{"formula": "baddeleyite-type hafnia", "case": "complex formed by a W-on-Hf substitution and a Zr-on-Hf substitution (W_Hf–Zr_Hf), charge 0, spin 1, about C1 symmetry, nucleus: O with 1 W at 2.13 Å and 3 Hf at 2.14 to 2.25 Å, 2.13 Å from the atom with the most spin", "xc": "HSE", "principal ¹⁷O hyperfine value (smallest in size) [MHz]": 0.41, "principal ¹⁷O hyperfine value (middle in size) [MHz]": 4.25, "principal ¹⁷O hyperfine value (largest in size) [MHz]": -5.55, "core-polarization part of the isotropic ¹⁷O hyperfine coupling [MHz]": 1.31}
{"formula": "sapphire (aluminum oxide)", "case": "complex formed by a Hf-on-Al substitution and a vacancy on the Al sublattice (Hf_Al–V_Al), charge -3, spin 1/2, about C1 symmetry, nucleus: O with 3 Al at 1.81 to 1.93 Å and 1 Hf at 2.15 Å, 2.15 Å from the atom with the most spin", "xc": "HSE", "principal ¹⁷O hyperfine value (smallest in size) [MHz]": -5.09, "principal ¹⁷O hyperfine value (middle in size) [MHz]": 6.24, "principal ¹⁷O hyperfine value (largest in size) [MHz]": 7.58, "core-polarization part of the isotropic ¹⁷O hyperfine coupling [MHz]": 1.34}
{"formula": "HfZrO4", "sg": "Pc", "case": "Al on Hf's site next to La on Hf's site, polar orthorhombic phase, Hf and Zr in alternate (001) planes, charge -1, spin 1/2, about C1 symmetry, nucleus: O with 2 Hf at 2.05 to 2.13 Å and 1 Zr at 2.17 Å, 4.86 Å from the atom with the most spin", "xc": "HSE", "remark": "this charge is never the stable one", "principal ¹⁷O hyperfine value (smallest in size) [MHz]": -0.29, "principal ¹⁷O hyperfine value (middle in size) [MHz]": -0.41, "principal ¹⁷O hyperfine value (largest in size) [MHz]": -10.0, "core-polarization part of the isotropic ¹⁷O hyperfine coupling [MHz]": 2.62}
{"formula": "tetragonal rutile stannic oxide", "case": "Y-on-Sn substitution (Y_Sn), charge 0, spin 1/2, about Cs symmetry, nucleus: O with 2 Sn at 2.14 to 2.15 Å and 1 Y at 2.38 Å, with the most spin", "xc": "HSE", "principal ¹⁷O hyperfine value (smallest in size) [MHz]": 77.4, "principal ¹⁷O hyperfine value (middle in size) [MHz]": 80.7, "principal ¹⁷O hyperfine value (largest in size) [MHz]": -307, "core-polarization part of the isotropic ¹⁷O hyperfine coupling [MHz]": 110}
{"formula": "rutile germania", "sg": "P4₂/mnm, tetragonal", "case": "complex formed by a Ga-on-Ge substitution and a Si-on-Ge substitution (Ga_Ge–Si_Ge), charge 0, spin 1/2, about Cs symmetry, nucleus: O with 3 Ge at 1.86 to 1.92 Å, 2.6 Å from the atom with the most spin, mean of 2 alike", "xc": "HSE", "principal ¹⁷O hyperfine value (smallest in size) [MHz]": 2.18, "principal ¹⁷O hyperfine value (middle in size) [MHz]": 2.53, "principal ¹⁷O hyperfine value (largest in size) [MHz]": -10.7, "core-polarization part of the isotropic ¹⁷O hyperfine coupling [MHz]": 3.25}
{"formula": "quartz (silicon dioxide)", "sg": "P3₂21, trigonal", "case": "complex formed by a Hf-on-Si substitution and a N-on-O substitution (Hf_Si–N_O), charge +1, spin 1, about C1 symmetry, nucleus: O with 2 Si at 1.59 to 1.62 Å, 2.72 Å from the atom with the most spin", "xc": "HSE", "principal ¹⁷O hyperfine value (smallest in size) [MHz]": 1.20, "principal ¹⁷O hyperfine value (middle in size) [MHz]": 2.40, "principal ¹⁷O hyperfine value (largest in size) [MHz]": -6.11, "core-polarization part of the isotropic ¹⁷O hyperfine coupling [MHz]": 2.39}
{"formula": "monoclinic zirconium dioxide", "sg": "P2₁/c, monoclinic", "case": "Ir-on-Zr substitution (Ir_Zr), charge +1, spin 1, about C1 symmetry, nucleus: O with 1 Ir at 1.85 Å and 2 Zr at 2.18 to 2.27 Å, 1.85 Å from the atom with the most spin", "xc": "HSE", "remark": "the ground state is unsure", "principal ¹⁷O hyperfine value (smallest in size) [MHz]": 13.2, "principal ¹⁷O hyperfine value (middle in size) [MHz]": -19.9, "principal ¹⁷O hyperfine value (largest in size) [MHz]": -32.4, "core-polarization part of the isotropic ¹⁷O hyperfine coupling [MHz]": 20.6}
{"formula": "tetragonal STO", "case": "Os-on-Ti substitution (Os_Ti), charge +1, spin 3/2, about C1 symmetry, nucleus: O with 1 Os at 1.95 Å, 1 Ti at 2.00 Å and 2 Sr at 2.69 to 2.78 Å, 1.95 Å from the atom with the most spin", "xc": "HSE", "remark": "some of the distortion may be the host's own", "principal ¹⁷O hyperfine value (smallest in size) [MHz]": 5.32, "principal ¹⁷O hyperfine value (middle in size) [MHz]": -5.50, "principal ¹⁷O hyperfine value (largest in size) [MHz]": -5.77, "core-polarization part of the isotropic ¹⁷O hyperfine coupling [MHz]": 5.14}
{"formula": "tetragonal HfSiO₄ (hafnium orthosilicate)", "sg": "I4₁/amd, tetragonal", "case": "complex formed by a N-on-O substitution and a P-on-Si substitution (N_O–P_Si), charge +1, spin 1/2, about Cs symmetry, nucleus: O with 1 P at 1.54 Å and 2 Hf at 2.18 to 2.42 Å, 2.42 Å from the atom with the most spin", "xc": "HSE", "principal ¹⁷O hyperfine value (smallest in size) [MHz]": 3.74, "principal ¹⁷O hyperfine value (middle in size) [MHz]": 4.21, "principal ¹⁷O hyperfine value (largest in size) [MHz]": -6.74, "core-polarization part of the isotropic ¹⁷O hyperfine coupling [MHz]": 2.83}
{"formula": "B1 magnesia", "case": "complex formed by a B-on-Mg substitution and a Sc-on-Mg substitution (B_Mg–Sc_Mg), charge -1, spin 1/2, about Cs symmetry, nucleus: O with 5 Mg at 2.05 to 2.21 Å and 1 Sc at 2.13 Å, 2.96 Å from the atom with the most spin", "xc": "HSE", "principal ¹⁷O hyperfine value (smallest in size) [MHz]": -12.5, "principal ¹⁷O hyperfine value (middle in size) [MHz]": -12.6, "principal ¹⁷O hyperfine value (largest in size) [MHz]": -25.5, "core-polarization part of the isotropic ¹⁷O hyperfine coupling [MHz]": 2.88}
{"formula": "sinoite (disilicon dinitride oxide)", "case": "complex formed by a C-on-N substitution and antisite O on the N sublattice (C_N–O_N), charge +1, spin 1/2, about C1 symmetry, nucleus: O with 2 Si at 1.62 Å, 2.82 Å from the atom with the most spin", "xc": "HSE", "principal ¹⁷O hyperfine value (smallest in size) [MHz]": -1.71, "principal ¹⁷O hyperfine value (middle in size) [MHz]": -1.75, "principal ¹⁷O hyperfine value (largest in size) [MHz]": -12.2, "core-polarization part of the isotropic ¹⁷O hyperfine coupling [MHz]": 2.63}
{"formula": "anatase (titania)", "case": "complex formed by a N-on-O substitution and a N-on-O substitution (N_O–N_O), charge +1, spin 1/2, about Cs symmetry, nucleus: O with 3 Ti at 1.93 to 1.95 Å, 3.08 Å from the atom with the most spin, mean of 2 alike", "xc": "HSE", "remark": "this charge is never the stable one", "principal ¹⁷O hyperfine value (smallest in size) [MHz]": -0.37, "principal ¹⁷O hyperfine value (middle in size) [MHz]": -1.03, "principal ¹⁷O hyperfine value (largest in size) [MHz]": -3.69, "core-polarization part of the isotropic ¹⁷O hyperfine coupling [MHz]": 0.62}